Computed values

(100)-oriented monoclinic Ag7 Cu2 surface in C2/m, #12, d_slab = 17.3 Å
functional: r²SCAN
DOS within ~0.2 eV of EF: 0.281 states/eV per atom